Calculations on a Nb-on-W substitution (Nb_W) in WN [Pm-3m, #221] with r²SCAN yield a QTAIM atomic charge q(Nb) of 1.73 e, a local magnetic moment on Nb of 0 Bohr magnetons, a relaxation volume ΔV_rel of 1.8 Å³ and a closest Nb-N contact of 2.09 Å. Calculations on an excess Nb atom in non-crystalline Ti42Si8N50 (relaxation started from the biggest holes in the network, averaged over sites) with r²SCAN (remark: a learned potential made the glass) yield an atoms-in-molecules (AIM) charge on Nb at the saddle of the easiest diffusion jump of 1.51 e, a volume of the Bader basin of Nb at the easiest hop's saddle of 14.6 Å³, a magnetic moment on Nb at the transition state for the lowest-energy-barrier hop of 0.1 Bohr magnetons and a nearest-neighbor distance of Nb at the saddle point of the lowest-barrier hop of 2.01 Å.